Calculations on CuPt3Sc2Si4 [P-4m2] with DFT (r2SCAN) yield a color coordinate L* of 71, an a* of 3, a CIELAB b* (+ yellow, − blue) of -2 and a colour coordinate C* (CIELAB) of 4. Calculations on RhCs4O4 [I4/m] with r2SCAN+rVV10 yield an average volume per atom of 23.8 A^3/atom. Calculations on Ba3Fe2NbO9 [P-3m1] with r2SCAN+U yield a product of resistivity and electron mean free path along the least favourable axis of 147 ×10⁻¹⁶ Ω m² and a spin polarisation of the current of 100 %. With DFT (r2SCAN), we obtain for BiSn6Ni [C2/m] a density of states at the Fermi level of 0.42 per eV per atom. Calculations on Au2IrSc3 [P4/mmm] with DFT (r2SCAN) yield a ħω_p of 5.05 eV, a square root of the mean-square Fermi velocity of 5.40 ×10⁵ m/s, a product of electrical resistivity ρ and carrier mean free path λ of 11.2 ×10⁻¹⁶ Ω m², a lowest plasma frequency ω_p of 3.90 eV, a maximum plasma energy ħω_p of 5.54 eV and a resistivity scaling figure of merit ρλ for the best axis of 9.63 ×10⁻¹⁶ Ω m². With DFT (r2SCAN), we obtain for CuTm2TlS4 [Cmcm] an E_f of -1.69 eV atom⁻¹. With DFT (r2SCAN), we obtain for Zr6Sb2P [P-62m] a calculated band gap with SOC of 0.00 eV. With DFT (r2SCAN), we obtain for Al2Ir2Sr [P4/nmm] a per-atom electron population of the occupied Ir(5d) states of 8.4, a mean energy of the filled iridium 5d states measured from the Fermi level of -2.51 eV, a per-atom electron population of the occupied Al(3p) states of 2.1 and a mean energy of the filled aluminum 3p states measured from the Fermi level of -3.32 eV. Calculations on FeZnMg14O16 [P4/mmm] with hybrid DFT (HSE06) yield a largest sphere-integrated Fe moment magnitude of 3.44 Bohr magnetons. Calculations on KBr·H2O [Pmma] with r2SCAN+rVV10 yield an electron effective mass of 0.46 m0. With r2SCAN+rVV10, we obtain for VU3Rb3S8 [R-3m] a net spin moment of 0.67 Bohr magnetons per atom. With hybrid DFT (HSE06), we obtain for Eu3TiO6 [Cmc21] a calculated spin-resolved band gap (one channel) of 5.53 eV. With r2SCAN + spin-orbit coupling, we obtain for SnRuNbLi [F-43m] an energy separation of the spin-split valence bands of 0.00 meV, a SOC-induced conduction-band spin splitting of 0.00 meV and a conduction band spin splitting parameter α_c of 0.06 eV Å. With DFT (r2SCAN), we obtain for NiFeSi [Pnma] a density of states at the Fermi level of 0.33 per eV per atom. Calculations on NiLuGe [Pnma] with DFT (r2SCAN) yield a C44 of 85.4 GPa, a C55 of 72.5 GPa and a C66 of 61.9 GPa. With r2SCAN shifted to the HSE06 gap, we obtain for NaInAs2O7 [C2/c] a n (λ = 589 nm, E nearly ⊥ ab) of 1.73, an index of refraction at 6° to the a-axis for a wavelength of 589 nm of 1.75 and an index of refraction for b-polarized light (589 nm) of 1.76.